At the HSE06 on r2SCAN+rVV10 geometries level, Zn-Hf co-doped h-BN-like GaN (16.7% Zn, 16.7% Hf of cation sites), constrained to be planar (in-plane lattice fixed to that of wurtzite (0001) at 0% biaxial strain, one Ga<sub>32</sub>Zn<sub>8</sub>Hf<sub>8</sub>N<sub>48</sub> special quasirandom structure) (remark: not checked against measurements) shows a ΔE vs. wurtzite film of 381.4 meV per formula unit. At the HSE06 on r2SCAN+rVV10 geometries level, h-BN-like GaN with 33.3% Lu substitution on the cation sublattice, layers constrained to be planar (in-plane lattice fixed to that of wurtzite (0001) at +1% biaxial strain, one Ga<sub>32</sub>Lu<sub>16</sub>N<sub>48</sub> special quasirandom structure) (remark: not checked against measurements) shows a ΔE vs. wurtzite film of 312.9 meV per formula unit.